Calculated properties

Calculations on Ag5YBa2S6 [C2/m, No. 12] (+0.5% biaxial strain in the (010) plane) with PBEsol yield an ε(0) of 15.6.

With r2SCAN, we obtain for BaSr3Mg2As4 [Cm] (on the lattice of BaSr3Mg2P4) a ⟨dNN⟩ of 2.814 angstrom and a mean radius of the first coordination shell around the arsenic site of 2.913 angstrom.

With HSE06, we obtain for Ba2CaGaO [P4/mmm] a density of states within about 0.4 eV of the Fermi energy of 0.374 states/eV per atom and a max. Γ phonon freq. (computed cell) of 392.1 cm-1.

With PBEsol, we obtain for AgAl4LaS8 [R3m, No. 160] a direction-averaged hole mass mh (harmonic mean) of 0.833 m_e, a VRH shear modulus G of 35.88 GPa, a VRH-averaged elastic modulus E of 92.44 GPa, an elastic constant C11 of 135.9 GPa and an elastic constant C12 of 45.33 GPa.

Calculations on SnCdPbTe3 [P3m1, No. 156] with HSE06 yield a VRH shear modulus G of 14.86 GPa, a VRH-averaged elastic modulus E of 40.02 GPa, an elastic constant C11 of 68.25 GPa, an elastic constant C12 of 34.22 GPa, an elastic constant C13 of 31.90 GPa and an elastic constant C33 of 59.63 GPa.

Calculations on InPdHfLi [F-43m, No. 216] with r2SCAN yield a formation energy per atom of -0.59 eV/atom.

Calculations on tetragonal strontium dicarbide [I4/mmm, No. 139] (+2.4% biaxial strain in the (110) plane) with SevenNet-l3i5 (machine-learned potential) yield an E_strain of 8.540 meV per atom and an average in-plane stress (tensile positive) of 2.767 GPa.

With rMS-RPBEl, we obtain for SnAu3AgSb [Pmm2, No. 25] a density of states within about 0.4 eV of the Fermi energy of 0.321 states/eV per atom.

With r2SCAN, we obtain for AuV2C [R-3m, No. 166] a cell volume per atom of 12.4 Å³ per atom.

With r2SCAN, we obtain for Ir2CaBP [I4mm, No. 107] a mass density of 10.02 g/cm3, a ⟨dNN⟩ of 2.378 angstrom, a unit-cell edge length a of 3.918 angstrom, a unit cell dimension c of 10.07 angstrom and an average of the 4 shortest interatomic distances from the Ir site of 2.255 angstrom.

Calculations on Al3GaN3As [P3m1, No. 156] (-2.4% biaxial strain in the (0001) plane) with HSE06 yield a frequency of the lowest Γ-point optical mode (negative values denote imaginary frequencies) of 50.32 cm-1.

With PBEsol, we obtain for Pt2MgBaO6 [Amm2, No. 38] an average electron effective mass of 1.23 m_e.